Calculated properties

Formula, Space group, Case, Theory, Remark, Result, experiment
SnSi7C4Ge4, P3m1, under an applied pressure of 20 GPa, DFT-PBEsol, "doubtful: the cells may differ in a second way, such as a distortion that only some of them made, so their differences needn't come from the stated change", average DOS within approximately ±0.4 eV of the Fermi level 0.272 states/eV per atom, -
VW3Ge2Si6, Cm, biaxially strained by -2% in the (100) plane, DFT-PBE, -, average DOS within approximately ±0.4 eV of the Fermi level 0.256 states/eV per atom, -
VNbC2, P4/mmm, -, WC, -, average DOS within approximately ±0.4 eV of the Fermi level 0.512 states/eV per atom, -
AgCuAs2S2, Pmn21, biaxially strained by -0.5% in the (001) plane, PBE+D3(BJ), -, average DOS within approximately ±0.4 eV of the Fermi level 0.090 states/eV per atom, -
CuFeSeTe, Pmm2, -, rev-vdW-DF2, doubtful, average DOS within approximately ±0.4 eV of the Fermi level 0.421 states/eV per atom, -
HgCu7S6Te2, P3m1, -, DFT-PBEsol, -, average DOS within approximately ±0.4 eV of the Fermi level 0.680 states/eV per atom, -
AuAg, Fd-3m, -, DFT-PBE, -, average DOS within approximately ±0.4 eV of the Fermi level 0.313 states/eV per atom; relative energy vs. R-3m ordering -0.034 meV per atom, -
ZrTi6PtSi8, Pm, +2.25% uniaxial strain along [001], DFT-PBEsol, -, "average DOS within approximately ±0.4 eV of the Fermi level 0.521 states/eV per atom; strain energy per atom 2.265 meV per atom; σ (uniaxial, tension positive) 2.235 GPa", -
ordered W0.25Mo0.75, P-1, -, TPSS, -, average DOS within approximately ±0.4 eV of the Fermi level 0.598 states/eV per atom, -
NbO2, Pa-3, fixed RuO2 cell, DFT-r2SCAN, -, average DOS within approximately ±0.4 eV of the Fermi level 0.606 states/eV per atom, -
MnZn3, P4/mmm, +1.6% biaxial strain in the (001) plane, DFT-PBEsol, -, average DOS within approximately ±0.4 eV of the Fermi level 0.408 states/eV per atom; largest local spin magnetic moment μ_spin 2.658 Bohr magnetons; strain energy per atom 2.211 meV per atom; avg. in-plane stress (+ = tension) 1.960 GPa, "unstrained MnZn3 (α): ordered moment = 2.5 μB (for Mn, neutron diffraction)"
MnCoNi2, Pmmm, +0.5% uniaxial strain along [001], DFT-PBEsol, -, "average DOS within approximately ±0.4 eV of the Fermi level 1.270 states/eV per atom; largest local spin magnetic moment μ_spin 2.749 Bohr magnetons; strain energy per atom 0.210 meV per atom; σ (uniaxial, tension positive) 1.380 GPa", -
WTe2, Pmn21, biaxially strained by -3.6% in the (001) plane, DFT (LDA), -, average DOS within approximately ±0.4 eV of the Fermi level 0.262 states/eV per atom, -
Nb3GeO8, P4/mmm, -, PBE+U, doubtful, average DOS within approximately ±0.4 eV of the Fermi level 0.383 states/eV per atom, -
Ge3HfNb2O9, P4mm, -, DFT-PBE, -, average DOS within approximately ±0.4 eV of the Fermi level 0.244 states/eV per atom, -
HfZr5N6, P-6m2, biaxially strained by +1.2% in the (10-10) plane, DFT-r2SCAN, -, average DOS within approximately ±0.4 eV of the Fermi level 0.274 states/eV per atom; strain energy per atom 5.901 meV per atom; avg. in-plane stress (+ = tension) 6.646 GPa, -
ordered PtSe1.5Te0.5, P-3m1, biaxially strained by -1% in the (0001) plane, DFT (LDA), -, average DOS within approximately ±0.4 eV of the Fermi level 0.326 states/eV per atom, -
ordered W0.25Mo0.75Te2, Pm, biaxially strained by +1% in the (001) plane, PBE+D3(BJ), -, average DOS within approximately ±0.4 eV of the Fermi level 0.358 states/eV per atom; strain energy per atom 2.082 meV per atom; avg. in-plane stress (+ = tension) 1.484 GPa, -
PbSi2, P3m1, -, DFT-PBE, -, average DOS within approximately ±0.4 eV of the Fermi level 0.242 states/eV per atom, -
WTiV2O8, C2/m, under uniaxial strain of +3% in the [100] direction, DFT-PBEsol, -, average DOS within approximately ±0.4 eV of the Fermi level 0.533 states/eV per atom; near-EF spin polarization 66.81 %; largest local spin magnetic moment μ_spin 1.426 Bohr magnetons, -
Cr2MoO9, P4/mmm, at 5 GPa, AM05, doubtful, average DOS within approximately ±0.4 eV of the Fermi level 0.453 states/eV per atom, -
Hf5ZrN6, P-6m2, under an applied pressure of 8 GPa, DFT-r2SCAN, -, average DOS within approximately ±0.4 eV of the Fermi level 0.227 states/eV per atom, -
Be2Cr, P63/mmc, -, DFT-PBE, doubtful, average DOS within approximately ±0.4 eV of the Fermi level 0.378 states/eV per atom, -
TaNb5N6, P-62m, biaxially strained by +1.6% in the (0001) plane, revPBE, -, average DOS within approximately ±0.4 eV of the Fermi level 0.228 states/eV per atom; strain energy per atom 11.58 meV per atom; avg. in-plane stress (+ = tension) 10.22 GPa, -
RuRhAl2, Pm, -, WC, -, average DOS within approximately ±0.4 eV of the Fermi level 0.344 states/eV per atom, -
Ga4B2N3P3, P3m1, under an applied pressure of 1.5 GPa, r2SCAN+rVV10, -, average DOS within approximately ±0.4 eV of the Fermi level 0.143 states/eV per atom, -
α-ZrSi, Pnma, -, DFT (LDA), -, average DOS within approximately ±0.4 eV of the Fermi level 0.304 states/eV per atom, -
ZrTi3V2N6, Pmm2, -1.6% biaxial strain in the (001) plane, DFT-PBEsol, -, average DOS within approximately ±0.4 eV of the Fermi level 0.550 states/eV per atom; strain energy per atom 9.065 meV per atom; avg. in-plane stress (+ = tension) -9.691 GPa, -
MoReS3Se, P3m1, -, revPBE, -, average DOS within approximately ±0.4 eV of the Fermi level 0.466 states/eV per atom; largest local spin magnetic moment μ_spin 0.001 Bohr magnetons, -
CsW2O6, Fd-3m, -, DFT-PBE, -, average DOS within approximately ±0.4 eV of the Fermi level 0.506 states/eV per atom, -
WReS4, P-3m1, -, vdW-DF-cx, doubtful, average DOS within approximately ±0.4 eV of the Fermi level 0.446 states/eV per atom, -
TiMoCN, Cm, "-3.6% biaxial strain in the (001) plane, other dimensions held", DFT-PBEsol, -, average DOS within approximately ±0.4 eV of the Fermi level 0.355 states/eV per atom; strain energy per atom 61.23 meV per atom; avg. in-plane stress (+ = tension) -27.50 GPa, -